[SCAN+rVV10] Ti3Mo4RuN8 in Cm: density of states within about 0.4 eV of the Fermi energy = 0.335 states/eV per atom
[DFT (LDA)] Ti2Ni3Cu in P-3m1, neutral Cu vacancy, 36-atom cell: density of states within about 0.4 eV of the Fermi energy = 0.897 states/eV per atom
[AM05] IrPt3Sb8 in R-3, neutral interstitial He, 24-atom cell: density of states within about 0.4 eV of the Fermi energy = 0.370 states/eV per atom
[HSE12s] LaPd6Si4 in P-6m2, Ge on the Si site (9-fold site), 1 in 12: density of states within about 0.4 eV of the Fermi energy = 0.375 states/eV per atom
[DFT (LDA)] LaZrGe in I4/mmm, Bi substituting for Ge, 1 in 10: density of states within about 0.4 eV of the Fermi energy = 1.238 states/eV per atom
[HSE03] antiperovskite Mn4N in Pm-3m, Ag substituting for Mn (12-fold site), 1 in 32: density of states within about 0.4 eV of the Fermi energy = 0.521 states/eV per atom, spin polarization near the Fermi level = -83.39 %, total spin magnetic moment of the cell = 119.3 μ_B, maximum site-projected spin moment = 4.241 μ_B
[r²SCAN+rVV10] Y2BiTe in R-3m, Se on the Te site, 1 in 7: density of states within about 0.4 eV of the Fermi energy = 0.405 states/eV per atom
[optB86b-vdW] Pt7Cu in Fm-3m, Pb substituting for Cu, 1 in 4: density of states within about 0.4 eV of the Fermi energy = 1.131 states/eV per atom
[DFT-HSE06] Sr3Fe2CoO9 in P-3m1, K on the Sr site (site 2 of 2), 1 in 9 (remark: doubtful: the cells may be in different spin or electronic states, so their differences needn't come from the stated change): density of states within about 0.4 eV of the Fermi energy = 0.079 states/eV per atom, spin polarization near the Fermi level = 87.91 %, total spin magnetic moment of the cell = 32 μ_B, maximum site-projected spin moment = 3.700 μ_B
[r²SCAN-L] Mg14GaSn in P4/mmm, neutral Mg vacancy (site 1 of 5), 32-atom cell: density of states within about 0.4 eV of the Fermi energy = 0.394 states/eV per atom
[DFT-HSE06] Zr3AlC2 MAX phase, Ca on the Zr site (6-fold site), 1 in 18: density of states within about 0.4 eV of the Fermi energy = 0.236 states/eV per atom
[DFT-r2SCAN] Lu5Rh3 in P6_3/mcm, neutral Lu vacancy (3-fold site), 32-atom cell: density of states within about 0.4 eV of the Fermi energy = 0.594 states/eV per atom
[r²SCAN+SOC] Ag2AsS3 in Cm: density of states within about 0.4 eV of the Fermi energy = 0.348 states/eV per atom
[DFT-PBEsol] Cr3Ge in Pm-3n, Ga on the Ge site, 25% Ga: density of states within about 0.4 eV of the Fermi energy = 0.731 states/eV per atom
[HSE03] Ba2Au5As3 in C222: density of states within about 0.4 eV of the Fermi energy = 0.277 states/eV per atom
[DFT-r2SCAN] ordered Ba0.5Ca0.5 in R-3m, neutral interstitial N, 32-atom cell: density of states within about 0.4 eV of the Fermi energy = 1.336 states/eV per atom
[MS1] CaAu2Al in P6_3/mmc: density of states within about 0.4 eV of the Fermi energy = 0.364 states/eV per atom
[DFT-HSE06] Ba2MgZn3Al4 in P-4m2, neutral Al interstitial, 30-atom cell: density of states within about 0.4 eV of the Fermi energy = 0.338 states/eV per atom
[DFT-HSE06] WMo3Cu2Al10 in Cmmm, neutral Al vacancy (next to 6 Al, 2 Cu, 3 Mo and 1 W), 32-atom cell: density of states within about 0.4 eV of the Fermi energy = 0.318 states/eV per atom
[DFT-r2SCAN] Y2Zr2BiSb in Cmcm: density of states within about 0.4 eV of the Fermi energy = 0.903 states/eV per atom, alloy formation enthalpy from the I4/mmm parent compounds YZrSb and YZrBi = 2.619 meV per atom
[DFT-r2SCAN] SrCd2Ge2 in I4/mmm, neutral interstitial C, 25-atom cell: density of states within about 0.4 eV of the Fermi energy = 0.311 states/eV per atom
[DFT-HSE06] Ti3VC2N2 in Cm: density of states within about 0.4 eV of the Fermi energy = 0.325 states/eV per atom
[DFT-r2SCAN] SrNiCuZn in R3m, Pt on the Ni site, 1 in 8: density of states within about 0.4 eV of the Fermi energy = 0.462 states/eV per atom
[DFT-r2SCAN] AgGaAl5 in P4/mmm, neutral Ag vacancy, 28-atom cell: density of states within about 0.4 eV of the Fermi energy = 0.385 states/eV per atom
[DFT-r2SCAN] TiTa5Nb2 in I4/mmm: density of states within about 0.4 eV of the Fermi energy = 1.352 states/eV per atom
[PBEsol+D3] Si4CGe3 in Pmm2, Bi on the Si site (site 8 of 8), 12.5% Bi: density of states within about 0.4 eV of the Fermi energy = 0.227 states/eV per atom
[DFT-HSE06] Zr3TiMoC5 in Cm, neutral Mo-on-Zr antisite (site 1 of 3), 30-atom cell: density of states within about 0.4 eV of the Fermi energy = 0.198 states/eV per atom
[DFT-PBEsol] RhCo2Ni9 in P4/mmm, neutral Co-on-Rh antisite, 48-atom cell: density of states within about 0.4 eV of the Fermi energy = 1.425 states/eV per atom, spin polarization near the Fermi level = -63.32 %, total spin magnetic moment of the cell = 41.44 μ_B, maximum site-projected spin moment = 1.809 μ_B
[HISS] HfMoN in P4/nmm: density of states within about 0.4 eV of the Fermi energy = 0.276 states/eV per atom
[r²SCAN+SOC] Ta2Mo in P-3m1: density of states within about 0.4 eV of the Fermi energy = 0.955 states/eV per atom
[DFT-PBEsol] Pt2Ni12Si7 in P-6, Co substituting for Ni (site 4 of 4), 4.17% Co: density of states within about 0.4 eV of the Fermi energy = 0.482 states/eV per atom, spin polarization near the Fermi level = -3.17 %, total spin magnetic moment of the cell = 0.540 μ_B, maximum site-projected spin moment = 0.423 μ_B
[rev-vdW-DF2] ordered Mg0.75Zn0.25Pt in C2/m: density of states within about 0.4 eV of the Fermi energy = 0.244 states/eV per atom